{"formula": "Ge4 Si9 Sn1", "sg": "R3m", "case": "neutral silicon-site vacancy (V(Si)) (site 3 of 9), 42-atom host supercell", "xc": "DFT (r2SCAN)", "remark": "doubtful: a label or description may not fit the structure that was computed", "density of states within about 0.4 eV of the Fermi level [states/eV per atom]": 0.140}
{"formula": "Bi2 Sb1 Te1", "sg": "R-3m", "case": "(11-20) surface plane, film 6.9 angstroms in thickness", "xc": "MGGAC", "calculated band gap [eV]": 0.0}
{"formula": "Ga8 Ru1 Zr2", "sg": "P4/mmm", "case": "neutral ruthenium-on-zirconium antisite (Ru(Zr)), 44-atom host supercell", "xc": "hybrid DFT (HSE06)", "density of states within about 0.4 eV of the Fermi level [states/eV per atom]": 0.331}
{"formula": "InGaTe", "sg": "P3m1", "case": "(11-20) surface, 8.3 Å film", "xc": "hybrid DFT (HSE06)", "work function [eV]": 3.8}
{"formula": "Co6 Hf2 Si6 Zr1", "sg": "C2/m", "case": "neutral cobalt-on-silicon antisite (Co(Si)) (site 1 of 3), 30-atom host supercell", "xc": "DFT (r2SCAN)", "mean outward shift of the defect site's first shell of neighbours [Å]": -0.031, "largest shift of a host atom [Å]": 0.075}
{"formula": "Au6 Mg1 Pd1", "sg": "Fmmm", "case": "(110) surface plane, film 4.7 angstroms in thickness", "xc": "DFT (r2SCAN)", "surface energy [J/m²]": 0.9}
{"formula": "Ag1 Cu5 Ni1", "sg": "R3m", "xc": "DFT-PBEsol", "magnetic moment [μB per atom]": 0.0}
{"formula": "Mo2 Nb6 Ta1", "sg": "C2/m", "xc": "DFT-PBEsol", "lowest optical phonon at the zone centre (negative if imaginary) [cm⁻¹]": 68.35}
{"formula": "Co1 Rh2 Ru1", "sg": "P4/mmm", "xc": "WC", "magnetic moment [μB per atom]": 0.5}
{"formula": "Ta5Si3 (pentatantalum trisilicide)", "sg": "Fmmm", "case": "substitutional indium on the tantalum site (In(Ta)) (11-fold site), 1 in every 20 substituted", "xc": "TM", "remark": "doubtful: it includes the strain energy of another functional's geometry", "substitution energy [eV]": 2.8}
{"formula": "Co1 Fe2", "sg": "I4/mmm", "case": "(110) surface plane, film 9.9 angstroms in thickness", "xc": "r2SCAN+rVV10", "density of states within about 0.2 eV of the Fermi level [states/eV per atom]": 0.523, "spin polarisation near the Fermi level [%]": -53.38, "largest spin moment on one atom [μB]": 3.082}
{"formula": "Ca4 In1 Pd1", "sg": "C2/c", "xc": "DFT (r2SCAN)", "formation energy [eV per atom]": -0.5}
{"formula": "Al1 Pt1 Sr2", "sg": "R3m", "xc": "MACE-MPA-0 (machine-learned potential)", "lowest optical phonon at the zone centre (negative if imaginary) [cm⁻¹]": 74.21}
{"formula": "Ga1 Mn1 Pd2", "case": "thin film exposing the (100) face, approximately 8 Å in thickness, {110}-oriented with respect to the parent tetragonal axes", "xc": "DFT (r2SCAN)", "magnetic moment [μB per atom]": 1.2}
{"formula": "Sn4 Y3", "sg": "Cmcm", "xc": "PET-MAD-S 1.6 (machine-learned potential)", "formation energy [eV per atom]": -0.8}
{"formula": "ordered GeSe0.5Te0.5", "case": "isolated sheet", "xc": "DFT-PBEsol", "remark": "doubtful", "electron affinity [eV]": 3.6}
{"formula": "As1 Cu2 Ga1 Se4", "sg": "I-42m", "xc": "BEEF-vdW", "remark": "doubtful: it includes the strain energy of another functional's geometry", "formation energy [eV per atom]": -0.2}
{"formula": "Hf5 Ni1 Sb3", "sg": "P6_3/mcm", "case": "neutral nitrogen in an interstitial position (N(i)), 36-atom host supercell, chemical potentials taken from the elemental phases", "xc": "PET-OMat-S (machine-learned potential)", "formation energy [eV]": -1.3}
{"formula": "Ag1 P1 Sr1", "sg": "P6_3/mmc", "case": "(11-20) surface plane, film 8.7 angstroms in thickness", "xc": "DFT (r2SCAN)", "ionization energy [eV]": 3.6}
{"formula": "In1 Mg2 Rh3", "sg": "P4/mmm", "xc": "PET-MAD-S 1.6 (machine-learned potential)", "volume [Å³ per atom]": 15}
{"formula": "ordered GaP0.2As0.8", "sg": "I-4m2", "case": "(100) surface plane, film 6.0 angstroms in thickness", "xc": "hybrid DFT (HSE06)", "mean distance to the nearest neighbour [Å]": 2.419, "distance between the film's outermost nuclei [Å]": 4.481, "shortest distance between two atoms [Å]": 2.357}
{"formula": "Ni2 Ru5", "sg": "R-3m", "case": "(11-20) surface plane, film 6.6 angstroms in thickness", "xc": "DFT-PBEsol", "work function [eV]": 4.6}
{"formula": "Ga4 La3 Y1", "sg": "P4/mmm", "case": "neutral lanthanum-site vacancy (V(La)) (14-fold site), 32-atom host supercell", "xc": "r2SCAN+SOC", "density of states within about 0.4 eV of the Fermi level [states/eV per atom]": 0.663}
{"formula": "Mg3 Pd4 Ta1", "sg": "P4/mmm", "case": "(110) surface plane, film 4.1 angstroms in thickness", "xc": "DFT (r2SCAN)", "mean distance to the nearest neighbour [Å]": 2.694, "distance between the film's outermost nuclei [Å]": 2.447, "shortest distance between two atoms [Å]": 2.631}
{"formula": "CrS2 (chromium disulfide)", "sg": "R3m", "case": "isolated sheet, 4L", "xc": "DFT (LDA)", "electron effective mass [electron masses]": 0.87}
{"formula": "In1 Mg1 Rh1 Zr1", "sg": "F-43m", "case": "neutral zirconium-site vacancy (V(Zr)), 32-atom host supercell, chemical potentials taken from the elemental phases", "xc": "AM05", "remark": "doubtful: it includes the strain energy of another functional's geometry", "formation energy [eV]": 0.5}
{"formula": "Ga2 Ru1 Sc4 Zn1", "sg": "R-3m", "case": "(10-10) surface plane, film 6.7 angstroms in thickness", "xc": "r2SCAN+SOC", "work function [eV]": 3.5}
{"formula": "Ba3WO6 (tribarium tungstate)", "sg": "C2/m", "xc": "PET-MAD-S 1.6 (machine-learned potential)", "bulk modulus [GPa]": 100}
{"formula": "Ga3 Ge2 La3 Mn1", "sg": "P-62m", "case": "(10-10) surface plane, film 12.4 angstroms in thickness", "xc": "hybrid DFT (HSE06)", "remark": "not the ground state", "magnetic moment [μB per atom]": 0.4}
{"formula": "I6 Lu1 Sb1", "sg": "C2", "case": "isolated sheet, 1L", "xc": "HSE06+D3", "calculated smallest direct gap [eV]": 3.452}
{"formula": "double perovskite Cs2NaSbCl6", "sg": "Fm-3m", "case": "neutral Cl vacancy, 40-atom cell", "xc": "r2SCAN+D3(BJ)-ATM", "net spin moment of the cell [μB]": 1, "largest spin moment on one atom [μB]": 0.380}
{"formula": "Ga2 Mg1 Zr1", "sg": "P4/mmm", "case": "neutral zirconium-on-magnesium antisite (Zr(Mg)), 32-atom host supercell, chemical potentials taken from the elemental phases", "xc": "MACE-MPA-0 (machine-learned potential)", "formation energy [eV]": 0.1}